Computed values

Crystal & Space group & Case & Method & Remark & Isotropic ¹⁷⁷Hf hyperfine coupling a [MHz] & Axial ¹⁷⁷Hf hyperfine coupling b (A∥ = a + 2b) [MHz] \\
\hline
monoclinic HfO2 & P21/c & Sr on Hf's site next to interstitial Li, charge 0, spin 1/2, about C1 symmetry, nucleus: Hf with 7 O at 1.96 to 2.26 Å, 2.26 Å from the atom with the most spin & DD-PBE0 on HSE06 geometries & this charge is never the stable one; the isotropic part lacks core polarization & -18.8 & -0.85 \\
HfZrO$_{4}$ & Pc & Sr$_{\mathrm{Hf}}$-V$_{\mathrm{O}}$, polar orthorhombic phase, Hf and Zr in alternate (001) planes, charge +1, spin 1/2, on the O site with 2 Hf and 1 Zr at a mean 2.11 Å, about C1 symmetry, nucleus: Hf with 7 O at 2.09 to 2.23 Å, 3.81 Å from the atom with the most spin & DD-PBE0 on HSE06 geometries & this charge is never the stable one; the isotropic part lacks core polarization & -10.6 & 1.16 \\